According to DFT (r2SCAN), La3SiN (space group Pnma) has a ratio of the two largest principal plasma energies (smaller/larger) of 0.82, a solar absorptivity of a planar surface of 52 %, a T_vis (daylight, 10 nm thick film) of 32 %, a quasi-static Q_LSPR (−ε1/ε2) at 532 nm of 0.00, a 532 nm reflectivity of 45 % and a ΔR between polarizations at 532 nm of 5 points. According to DFT (r2SCAN), Ta2Se (space group C2/m) has a ratio of the two largest principal plasma energies (smaller/larger) of 0.84, a solar absorptivity of a planar surface of 44 %, a T_vis (daylight, 200 nm thick film) of 0.00 %, a quasi-static Q_LSPR (−ε1/ε2) at 555 nm of 0.00, a 555 nm reflectivity of 50 % and a ΔR between polarizations at 555 nm of 7 points. According to DFT (r2SCAN), W5Ta (space group Cmmm) has a ratio of the two largest principal plasma energies (smaller/larger) of 1, a solar absorptivity of a planar surface of 38 %, a T_vis (daylight, 10 nm thick film) of 20 %, a quasi-static Q_LSPR (−ε1/ε2) at 633 nm of 0.04, a 633 nm reflectivity of 57 % and a ΔR between polarizations at 633 nm of 1 points. At the r²SCAN+rVV10 level, Cu2TiTe3 (space group C2/m) (wavelength: 500, thickness: 10) (remark: only rough, in a semimetal) shows a ratio of the two largest principal plasma energies (smaller/larger) of 0.40. At the DFT (r2SCAN) level, Au4Pd2Pr (space group I4/mmm) shows a ratio of the two largest principal plasma energies (smaller/larger) of 1, a solar absorptivity of a planar surface of 39 %, a T_vis (daylight, 10 nm thick film) of 30 %, a quasi-static Q_LSPR (−ε1/ε2) at 633 nm of 0.37, a 633 nm reflectivity of 58 % and a ΔR between polarizations at 633 nm of 0 points. According to DFT (r2SCAN), Ni4MgLi3O8 (space group R-3m) (remark: only rough, in a semimetal) has a ratio of the two largest principal plasma energies (smaller/larger) of 0.92. According to DFT (r2SCAN), B2 FeCo (space group Pm-3m) has a ratio of the two largest principal plasma energies (smaller/larger) of 1, a solar absorptivity of a planar surface of 38 %, a T_vis (daylight, 10 nm thick film) of 26 %, a quasi-static Q_LSPR (−ε1/ε2) at 633 nm of 0.02, a 633 nm reflectivity of 53 % and a ΔR between polarizations at 633 nm of 0 points. At the r²SCAN+rVV10 level, NiSc2 (space group Fd-3m) shows a ratio of the two largest principal plasma energies (smaller/larger) of 1, a solar absorptivity of a planar surface of 45 %, a T_vis (daylight, 10 nm thick film) of 21 %, a quasi-static Q_LSPR (−ε1/ε2) at 633 nm of 0.00, a 633 nm reflectivity of 50 % and a ΔR between polarizations at 633 nm of 0 points. According to DFT (r2SCAN), Ni2GeSi (space group P21/m) has a ratio of the two largest principal plasma energies (smaller/larger) of 0.98, a solar absorptivity of a planar surface of 45 %, a T_vis (daylight, 10 nm thick film) of 21 %, a quasi-static Q_LSPR (−ε1/ε2) at 633 nm of 0.00, a 633 nm reflectivity of 54 % and a ΔR between polarizations at 633 nm of 7 points. According to DFT (r2SCAN), InZnAg3 (space group P-1) has a ratio of the two largest principal plasma energies (smaller/larger) of 0.96, a solar absorptivity of a planar surface of 22 %, a T_vis (daylight, 10 nm thick film) of 21 %, a quasi-static Q_LSPR (−ε1/ε2) at 633 nm of 0.99, a 633 nm reflectivity of 74 % and a ΔR between polarizations at 633 nm of 6 points. According to DFT (r2SCAN), Co2ZnSi (space group P4/mmm) has a ratio of the two largest principal plasma energies (smaller/larger) of 0.94, a solar absorptivity of a planar surface of 46 %, a T_vis (daylight, 200 nm thick film) of 0.00 %, a quasi-static Q_LSPR (−ε1/ε2) at 555 nm of 0.12, a 555 nm reflectivity of 52 % and a ΔR between polarizations at 555 nm of 6 points. At the DFT (r2SCAN) level, Zn3Tm (space group Pnma) shows a ratio of the two largest principal plasma energies (smaller/larger) of 0.89, a solar absorptivity of a planar surface of 39 %, a T_vis (daylight, 200 nm thick film) of 0.00 %, a quasi-static Q_LSPR (−ε1/ε2) at 555 nm of 0.11, a 555 nm reflectivity of 55 % and a ΔR between polarizations at 555 nm of 13 points. At the DFT (r2SCAN) level, Al3Fe8 (space group R-3m) shows a ratio of the two largest principal plasma energies (smaller/larger) of 1, a solar absorptivity of a planar surface of 38 %, a T_vis (daylight, 10 nm thick film) of 26.6 %, a quasi-static Q_LSPR (−ε1/ε2) at 555 nm of 0.28, a 555 nm reflectivity of 56 % and a ΔR between polarizations at 555 nm of 0 points. According to DFT (r2SCAN), ordered Mg1.5Zn0.5Ag3 (space group P21/m) has a ratio of the two largest principal plasma energies (smaller/larger) of 0.91, a solar absorptivity of a planar surface of 17 %, a T_vis (daylight, 200 nm thick film) of 0.00 %, a quasi-static Q_LSPR (−ε1/ε2) at 555 nm of 1.13, a 555 nm reflectivity of 69 % and a ΔR between polarizations at 555 nm of 5 points. According to r²SCAN+rVV10, Sn2CdAs2 (space group I41/amd) has a ratio of the two largest principal plasma energies (smaller/larger) of 1, a solar absorptivity of a planar surface of 64 %, a T_vis (daylight, 10 nm thick film) of 44 %, a quasi-static Q_LSPR (−ε1/ε2) at 633 nm of 0.00, a 633 nm reflectivity of 34 % and a ΔR between polarizations at 633 nm of 2 points. At the r²SCAN+rVV10 level, Bi3In3Ho10 (space group P-62m) shows a ratio of the two largest principal plasma energies (smaller/larger) of 1, a solar absorptivity of a planar surface of 51 %, a T_vis (daylight, 10 nm thick film) of 28 %, a quasi-static Q_LSPR (−ε1/ε2) at 1550 nm of 0.00, a 1550 nm reflectivity of 57 % and a ΔR between polarizations at 1550 nm of 2 points. According to DFT (r2SCAN), LaC (space group P-1) has a ratio of the two largest principal plasma energies (smaller/larger) of 0.72, a solar absorptivity of a planar surface of 52 %, a T_vis (daylight, 10 nm thick film) of 55 %, a quasi-static Q_LSPR (−ε1/ε2) at 633 nm of 0.40, a 633 nm reflectivity of 51 % and a ΔR between polarizations at 633 nm of 30 points. At the DFT (r2SCAN) level, Ir2Sc7S2 (space group Imm2) shows a ratio of the two largest principal plasma energies (smaller/larger) of 0.38, a solar absorptivity of a planar surface of 51 %, a T_vis (daylight, 200 nm thick film) of 0.00 %, a quasi-static Q_LSPR (−ε1/ε2) at 555 nm of 0.00, a 555 nm reflectivity of 41 % and a ΔR between polarizations at 555 nm of 9 points. According to r²SCAN+rVV10, Cd3Na (space group Fm-3m) has a ratio of the two largest principal plasma energies (smaller/larger) of 1, a solar absorptivity of a planar surface of 16 %, a T_vis (daylight, 10 nm thick film) of 25 %, a quasi-static Q_LSPR (−ε1/ε2) at 633 nm of 2.45, a 633 nm reflectivity of 88 % and a ΔR between polarizations at 633 nm of 0 points. At the DFT (r2SCAN) level, MgAl2Si2 (space group P-3m1) shows a ratio of the two largest principal plasma energies (smaller/larger) of 0.94, a solar absorptivity of a planar surface of 52 %, a T_vis (daylight, 10 nm thick film) of 14 %, a quasi-static Q_LSPR (−ε1/ε2) at 633 nm of 0.00, a 633 nm reflectivity of 49 % and a ΔR between polarizations at 633 nm of 6 points. At the DFT (r2SCAN) level, MoSi2-type CuHf2 shows a ratio of the two largest principal plasma energies (smaller/larger) of 1, a solar absorptivity of a planar surface of 43 %, a T_vis (daylight, 10 nm thick film) of 22 %, a quasi-static Q_LSPR (−ε1/ε2) at 350 nm of 0.46, a 350 nm reflectivity of 54 % and a ΔR between polarizations at 350 nm of 6 points. At the DFT (r2SCAN) level, Ga2Ir3Ac (space group P6/mmm) shows a ratio of the two largest principal plasma energies (smaller/larger) of 0.43, a solar absorptivity of a planar surface of 36 %, a T_vis (daylight, 10 nm thick film) of 34 %, a quasi-static Q_LSPR (−ε1/ε2) at 633 nm of 0.58, a 633 nm reflectivity of 62 % and a ΔR between polarizations at 633 nm of 33 points. According to r²SCAN+rVV10, Al2Mo3GeSi3 (space group C2) has a ratio of the two largest principal plasma energies (smaller/larger) of 0.64, a solar absorptivity of a planar surface of 54 %, a T_vis (daylight, 10 nm thick film) of 22 %, a quasi-static Q_LSPR (−ε1/ε2) at 633 nm of 0.00, a 633 nm reflectivity of 47 % and a ΔR between polarizations at 633 nm of 3 points. According to r²SCAN+rVV10, Zr4SrTe8 (space group C2/m) has a ratio of the two largest principal plasma energies (smaller/larger) of 0.98, a solar absorptivity of a planar surface of 67 %, a T_vis (daylight, 200 nm thick film) of 2 %, a quasi-static Q_LSPR (−ε1/ε2) at 555 nm of 0.00, a 555 nm reflectivity of 21 % and a ΔR between polarizations at 555 nm of 7 points. At the DFT (r2SCAN) level, Y3SnSe2 (space group P-3m1) shows a ratio of the two largest principal plasma energies (smaller/larger) of 1, a solar absorptivity of a planar surface of 57 %, a T_vis (daylight, 200 nm thick film) of 0.00 %, a quasi-static Q_LSPR (−ε1/ε2) at 555 nm of 0.00, a 555 nm reflectivity of 34 % and a ΔR between polarizations at 555 nm of 5 points. According to r²SCAN+rVV10, InY4Te3 (space group Cmmm) has a ratio of the two largest principal plasma energies (smaller/larger) of 0.99, a solar absorptivity of a planar surface of 58 %, a T_vis (daylight, 10 nm thick film) of 46 %, a quasi-static Q_LSPR (−ε1/ε2) at 633 nm of 0.00, a 633 nm reflectivity of 37 % and a ΔR between polarizations at 633 nm of 4 points. According to DFT (r2SCAN), Sn2Zr6O (space group P4/mnc) has a ratio of the two largest principal plasma energies (smaller/larger) of 0.92, a solar absorptivity of a planar surface of 43 %, a T_vis (daylight, 200 nm thick film) of 0.00 %, a quasi-static Q_LSPR (−ε1/ε2) at 555 nm of 0.00, a 555 nm reflectivity of 49 % and a ΔR between polarizations at 555 nm of 5 points. According to r²SCAN+rVV10, Bi3Au8Ca (space group R3m) has a ratio of the two largest principal plasma energies (smaller/larger) of 0.93, a solar absorptivity of a planar surface of 40 %, a T_vis (daylight, 10 nm thick film) of 17 %, a quasi-static Q_LSPR (−ε1/ε2) at 1550 nm of 0.00, a 1550 nm reflectivity of 63 % and a ΔR between polarizations at 1550 nm of 4 points. At the DFT (r2SCAN) level, PtLiGe (space group Pnma) shows a ratio of the two largest principal plasma energies (smaller/larger) of 0.74, a solar absorptivity of a planar surface of 41 %, a T_vis (daylight, 10 nm thick film) of 25 %, a quasi-static Q_LSPR (−ε1/ε2) at 633 nm of 0.12, a 633 nm reflectivity of 58 % and a ΔR between polarizations at 633 nm of 9 points. According to DFT (r2SCAN), Ir2Zr3Y (space group Fd-3m) has a ratio of the two largest principal plasma energies (smaller/larger) of 1, a solar absorptivity of a planar surface of 41 %, a T_vis (daylight, 10 nm thick film) of 17 %, a quasi-static Q_LSPR (−ε1/ε2) at 633 nm of 0.00, a 633 nm reflectivity of 57 % and a ΔR between polarizations at 633 nm of 0 points. At the r²SCAN+rVV10 level, Heusler ScCu2In (space group Fm-3m) shows a ratio of the two largest principal plasma energies (smaller/larger) of 1, a solar absorptivity of a planar surface of 47 %, a T_vis (daylight, 10 nm thick film) of 37 %, a quasi-static Q_LSPR (−ε1/ε2) at 633 nm of 0.23, a 633 nm reflectivity of 55 % and a ΔR between polarizations at 633 nm of 0 points. According to DFT (r2SCAN), Mg3Au2Zn (space group P-3m1) has a ratio of the two largest principal plasma energies (smaller/larger) of 1, a solar absorptivity of a planar surface of 14 %, a T_vis (daylight, 10 nm thick film) of 22 %, a quasi-static Q_LSPR (−ε1/ε2) at 633 nm of 2.11, a 633 nm reflectivity of 86 % and a ΔR between polarizations at 633 nm of 2 points.